When an N atom (bonded to 2 H and N, and to Ga of the surface) of intact adsorbed N2H4 on bare In0.5Ga0.5As(110) surface (surface coverage 0.69 nm⁻²) is calculated with r2SCAN+rVV10 (remark: the alloy is an ordered stand-in), the shortest bond length N-H is 1.02 Å, the longest bond length N-H is 1.03 Å, the bond length N-N is 1.46 Å, the bond length N-Ga (to the surface) is 2.10 Å and the height above the adsorbate-free surface's top heavy atom is 1.1 Å.
We ran G0W0@ωB97X-D3(BJ)//ωB97X-D3(BJ) on gaseous SOF2 (name: thionyl fluoride) and found that its binding energy of occupied level 1 (counted from the highest, with levels of like energy grouped) is 12.6 eV, its binding energy of occupied level 2 (counted from the highest, with levels of like energy grouped) is 14.1 eV, its binding energy of occupied level 3 (counted from the highest, with levels of like energy grouped) is 14.9 eV, its binding energy of occupied level 4 (counted from the highest, with levels of like energy grouped) is 16.3 eV, its binding energy of occupied level 5 (counted from the highest, with levels of like energy grouped) is 17.1 eV and its binding energy of occupied level 6 (counted from the highest, with levels of like energy grouped) is 18.5 eV.
When one impact of a neutral 25 eV Kr atom on amorphous SiO2 with free OH at a surface density of 1.4 groups/nm² (incident along the normal, aimed at a point 0.1 Å from the highest Si atom, on a line that passes 1.28 Å from O at the top and 1.96 Å from H 0.1 Å above the top, slab at 0 K) is calculated with r2SCAN molecular dynamics (remark: not checked against measurements; one trajectory, not a mean; a learned potential made the glass), the number of the slab's bonds left broken (between the atoms that remain, after relaxing) is 3 and the number of new bonds in the slab (between the atoms that remain, after relaxing) is 4.
We ran r2SCAN+rVV10//rev-vdW-DF2 on SiH3CH3(ads) → CH3(ads) + SiH3(ads) on NbSi2(10-12) (Si termination, Br precoverage 6.5 nm⁻²) (periodic surface cell of 1.53 square nanometres) (remark: the same calculation in rev-vdW-DF2 missed its lab check on clean surfaces' barriers; the surface itself rearranges; the layer rearranges into a higher form than its reference, and a lower one may exist; the clean surface was searched harder than the layer; it binds differently on the clean surface) and found that its energy of the transition state less that on the clean surface, both relative to the gas is 1.18 eV.
When the reaction AlH(CH3)2* → AlH(CH3)* + CH3* on Al-terminated Al3Ta(110) precovered with 3.6 N(CH3)2 per nm² (1.4 nm² cell) is calculated with harmonic transition-state theory on optB88-vdW//rev-vdW-DF2 (remark: the same calculation in rev-vdW-DF2 missed its lab check on clean surfaces' barriers; the layer rearranges into a higher form than its reference, and a lower one may exist; any barrier to entering the layer is left out; only an estimate, as no saddle converged), the log10 of the reaction probability per collision from the gas (300 °C, if the layer doesn't block it) is -0.2.
We ran rev-vdW-DF2 on an adlayer of atomic Cu on Al/Cu-terminated θ-CuAl2(101) (periodic surface cell of 1.41 square nanometres) (remark: not checked against measurements; the surface itself rearranges; lies above a mixture of thinner and denser layers in rev-vdW-DF2) and found that its mean formation energy per adsorbate (4.3 per nm², against Cu(s)) is -0.05 eV.
When the reaction C2H5* + H* → C2H6(g) (recombinative desorption) at two bonded surface atoms (In-C2H5 and P-H) on otherwise adsorbate-free InP(110) surface (1.47 nm² simulation cell) is calculated with HSE06-D3(BJ)//r2SCAN+rVV10 (remark: not checked against measurements), the reaction energy (to the separated products) is -0.04 eV, the reaction energy (to the adsorbed products, before desorption) is -0.39 eV and the desorption energy of the gaseous product is 0.36 eV.
We ran RPBE on r2SCAN geometries on substitutional Mn on the C site in cubic hafnium carbide (HfC) (Fm-3m) (remark: not checked against measurements) and found that its solution energy (against bulk Mn and diamond) is 6.23 eV.
When Ca on Hf's site next to Zr on Hf's site in monoclinic HfO2 (P21/c) (charge -1, spin 1/2, about C1 symmetry, nucleus: Hf with 7 O at 2.04 to 2.24 Å, 3.2 Å from the atom with the most spin) is calculated with DFT-HSE06 (remark: this charge is never the stable one; the isotropic part lacks core polarization), the principal ¹⁷⁷Hf hyperfine value (smallest in size) is -5.42 MHz, the principal ¹⁷⁷Hf hyperfine value (middle in size) is -5.45 MHz and the principal ¹⁷⁷Hf hyperfine value (largest in size) is -6.10 MHz.
We ran DD-RSH-CAM on a Cr interstitial defect (Cr_{i}) in ordered AlSb0.75As0.25 (#215) (alloy with an ordered atomic arrangement) (remark: a lower state may be missing; a charge may not be stable; this method missed its lab check on levels) and found that its zero phonon line (electron capture at charge +2) is 1.31 eV, its relaxation energy (electron capture at charge +2) is 0.11 eV, its mean phonon energy (electron capture at charge +2) is 30 meV, its lower bound on the Huang Rhys factor (electron capture at charge +2) is 3.7, its classical barrier to nonradiative capture (electron capture at charge +2) is 3.28 eV and its emission peak if radiative (electron capture at charge +2) is 1.20 eV.
When solution-phase (water) cleavage of Ge-H in cluster Ge(GeH3)3-H representing Ge, by H2O aided by H3PO4 (microsolvated by 3 additional H2O, c(etchant) = 1 mol/L, direct path without an adduct) is calculated with PBE0-D3(BJ)/SMD//B3LYP-D4 (remark: this method missed its lab check), the Gibbs energy of the reactant complex relative to the separated reactants (25 °C) is 24.3 kJ/mol, the Gibbs energy of the transition state relative to the separated reactants (Ge-O forms, Ge-H breaks and 3 H transfers, 25 °C) is 150.6 kJ/mol and the Gibbs energy of the product complex relative to the separated reactants (25 °C) is 32.3 kJ/mol.
We ran r2SCAN+rVV10//rev-vdW-DF2 on HN(CH3)2 adsorbed on Al-terminated D023-ZrAl3(110) (remark: the same calculation in rev-vdW-DF2 missed its lab check on binding energies) and found that its harmonic free energy of adsorption at 10 Pa (200 °C) is -0.07 eV, its harmonic free energy of adsorption at 10 Pa (300 °C) is 0.18 eV and its harmonic free energy of adsorption at 10 Pa (400 °C) is 0.42 eV.
When the reaction AsH2C(CH3)3(g) → AsHC(CH3)3* + H* (dissociative adsorption; AsHC(CH3)3 goes to the Al atom and H to the Sb atom) at two bonded surface atoms (bare Al and bare Sb) on AlSb(110) surface without adsorbates (1.61 nm² simulation cell) is calculated with r2SCAN+rVV10, the zero-point correction to the activation barrier (from the adsorbed state) is -0.11 eV, the zero-point correction to the transition-state energy (relative to the separated reactants) is -0.09 eV, the zero-point correction to the adsorption energy before reaction is 0.02 eV and the zero-point correction to the reaction energy (from the separated reactants to the product) is -0.03 eV.
We ran rev-vdW-DF2 on the band of the O-H stretch of hydrogen-bonded OH bonded to Ga and In (the lower in wavenumber of 2 such; one mode per cell) at the reacting site before the step O-H* + O-SiH2(NEt2)* → (O)2SiH2* + HNEt2 (earlier: SiH2(NEt2)2 binds at O-H and loses NEt2 as HNEt2) on amorphous InGaZnO4 slab bearing 6.9 OH per square nanometer of surface (slab model with a cell area of 1.2 nm²) (remark: one small patch, and a learned potential made the glass) and found that its mean length of the stretching bonds is 1.002 Å.
When the previously adsorbate-free (110) face of rutile-structure TiO2 in which 2 bromine atoms take the place of each of 5.2 oxygen atoms per nm² (in-plane supercell area: 1.15 nm2) is calculated with r2SCAN+rVV10 (remark: a rebuilt layer, which a real surface needn't reach; sensitive to the slab's thickness), the mean Bader charge before the modification (lifted surface Ti bonded to 4 Br of the added atoms) is 2.34 e, the mean Bader charge after the modification (lifted surface Ti bonded to 4 Br of the added atoms) is 2.06 e, the mean length of the intact back bonds to O before the modification (lifted surface Ti bonded to 4 Br of the added atoms) is 1.920 Å and the mean length of the intact back bonds to O after the modification (lifted surface Ti bonded to 4 Br of the added atoms) is 1.953 Å.
When Ca on Ga's site next to Sn on Ga's site in beta-Ga2O3 (C2/m) (charge 0, on the Ga site with 6 O at 1.94 to 2.07 Å, atom: O with 2 Ga at 1.87 to 2.07 Å, 1 Sn at 2.07 Å and 1 Ca at 2.30 Å, 2.1 Å from the defect) is calculated with r2SCAN ΔSCF (remark: such values missed their lab check), the core-level O 1s binding-energy shift (relative to the same site in the perfect crystal) is 0.01 eV, the core-level O 1s binding-energy shift (relative to the mean over O's sites in the perfect crystal) is 0.11 eV, the initial-state part of the O 1s shift (relative to the same site in the perfect crystal) is -0.09 eV and the final-state (screening) part of the O 1s shift (relative to the same site in the perfect crystal) is 0.10 eV.
When the aqueous cleavage of the Si-B bond of SiF3-BH3⁻ (a cluster model of boron-doped silicon) by HF (associative pathway, 3 additional explicit waters, etchant concentration 1 mol/L) is calculated with PBE0-D3(BJ)/SMD//B3LYP-D4 (remark: this method missed its lab check; the change with temperature is unreliable), the log10 of the Eyring rate per bond in s⁻¹ (80 °C, 1 mol/L of etchant) is -6.2.
When an ordered monolayer of the phosphonic acid C8H19O3P (R-PO(OH)2 → RPO3H* + ½ H2, R = octyl) on bare NiAl(110) surface (surface density 4.33 molecules per nm², 1 in each cell) is calculated with optB88-vdW on rev-vdW-DF2 geometries (remark: this kind of calculation missed its lab check; such changes were mostly too negative; noisy by about 0.05 eV), the change in work function on coating is -1.90 eV.
We ran r2SCAN+rVV10 on Mg- and Ta-codoped o-Hf0.5Zr0.5O2 (Pca2₁), Mg at 6.25% and Ta at 12.5% of the cation sublattice (cell relaxed to zero stress, single Hf13Zr13Ta4Mg2O64 SQS, all units switched together via the tetragonal structure) (remark: the tetragonal structure is distorted) and found that its mean travel of the anions relative to the cations is 0.550 Å and its effective charge of an anion over its travel is -1.96 e.
We ran LDA on PBEsol geometries on randomly placed Pt atoms on Al sites in aluminum (Al) (#225) (12.0 for every 100 atomic sites of the perfect crystal) and found that its density of states at the Fermi level is 0.36 states/(eV atom).
We ran r2SCAN on r2SCAN+rVV10 geometries on hexagonal 2H-WSe2 (P63/mmc) with W sites 4.17% occupied by Os (6.7×10²⁰ dopants/cm³) (bulk van der Waals crystal, ordered neutral dopants, lattice fixed at undoped-host r2SCAN+rVV10 values, mm2 (C2v) site, without spin-orbit coupling) (remark: not checked against measurements) and found that its shift on doping of the fourth-lowest level into which the conduction band edge splits is 0.068 eV and its spectral weight of the fourth-lowest level into which the conduction band edge splits is 11 %.
We ran LDA on PBEsol geometries on randomly placed As atoms on Rh sites in Rh (Fm-3m) (12.0 per 100 lattice sites) and found that its density of states at the Fermi level is 1.2 states/(eV atom).
We ran r2SCAN on HSE06 geometries on substitutional Ta on the Al site (Ta_{Al}) in wurtzite aluminum nitride (charge 0, spin 1, about C3v symmetry, nucleus: N with 4 Al at 1.92 to 1.97 Å and 1 Ta at 2.65 Å, 2.65 Å from the atom with the most spin) and found that its quadrupole coupling eQVzz/h of ¹⁴N is 0.99 MHz and its net spin on the atom (in its Voronoi cell) is 0.044 electrons.
We ran r2SCAN-D4//ωB97X-D3(BJ) on the product complex of the gas-phase I/acac exchange between Ni(acac)2 and SiH2I2, giving Ni(acac)I + SiH2IOC(CH3)(CHC(CH3)(O)) (triplet; acac: acetylacetonate) (remark: not checked against measurements; a ground state's spin is unsure) and found that its enthalpy at 298 K relative to the separated reactants is -90.8 kJ/mol.